formula & space group & case & method & ordering energy from a machine-learned potential [meV per atom] \\
\hline
CrFe2Co2B5 & P21/m & pair: Co Fe & a learned potential, in random cells that it relaxed and DFT didn't & 11 \\